First-principles data

HSE06 hybrid DFT run on Gd4Se3S4 (C2/m) finished: theoretical direct gap Eg^dir = 2.63 eV
HSE06 hybrid DFT run on monoclinic V₂Eu₂O₇ (C2/m, No. 12) finished: theoretical direct gap Eg^dir = 0.77 eV
HSE06 hybrid DFT run on monoclinic TcTlRbBr₆ (C2/c, No. 15) finished: theoretical direct gap Eg^dir = 2.47 eV
HSE06 hybrid DFT run on triclinic C₁₀H₁₈O₄ (P-1, No. 2) finished: theoretical direct gap Eg^dir = 5.15 eV, theoretical energy gap including spin-orbit interaction = 4.95 eV